bare NiSi(010), in the setting Pnma, whose b is the shortest axis, I atom (bonded to Si, and to Ni of the surface) of intact adsorbed SiI4, coverage 0.89 per nm² by r2SCAN+rVV10 (remark: the thin slab distorts; the surface is metastable, as it has a lower form; partly dissociated, with a bond stretched by over 18%; at best metastable, as a reacted form is lower) -> bond distance R(I–Si) 2.72 Å, I–Ni bond length to the surface 2.58 Å, height z (z = 0 at the top heavy atom of the adsorbate-free surface) 2.4 Å